elementary step (CH$_3$)$_3$CNH$_2$* → CH$_3$C(CH$_2$)(CH$_3$)NH$_2$* + H* on the Rh(111) surface precovered by 2.5 Me-amd nm⁻², 1.57 nm² cell, Me-amd: N,N'-dimethylacetamidinate | harmonic transition-state theory on RPBE//rev-vdW-DF2 (remark: may be too fast, as any rise to the separated fragments isn't counted; the reactant is unbound in this method, so this means little) | log10 of the forward rate constant in s⁻¹ (200 °C): 3.7 | log10 of the forward rate constant in s⁻¹ (300 °C): 5.2 | log10 of the forward rate constant in s⁻¹ (400 °C): 6.3
reaction Ru(acac)3* + O* → Ru(CH3C(O)CHC(CH2)O)(acac)2* + OH* on Ru(0001) precovered with 5.0 O per nm², 1.59 nm² cell, acac: acetylacetonate | harmonic transition-state theory on rev-vdW-DF2 (remark: this method missed its lab check on clean surfaces' barriers; may be too fast, as any rise to the separated fragments isn't counted) | log10 of the forward rate constant in s⁻¹ (200 °C, per site at unit coverages): 3.4 | log10 of the forward rate constant in s⁻¹ (300 °C, per site at unit coverages): 5.0 | log10 of the forward rate constant in s⁻¹ (400 °C, per site at unit coverages): 6.2
F-transfer step from adsorbed SiHF$_2$ to the Ir(100) surface, SiHF$_2$* → SiHF* + F* | harmonic transition-state theory on RPBE//rev-vdW-DF2 (remark: only an estimate, as no saddle converged; further bonds break past the saddle) | log10 of the forward rate constant in s⁻¹ (200 °C): 3.8 | log10 of the forward rate constant in s⁻¹ (300 °C): 5.4 | log10 of the forward rate constant in s⁻¹ (400 °C): 6.5 | log10 of the backward rate constant in s⁻¹ (300 °C, per site at unit coverages): 12.6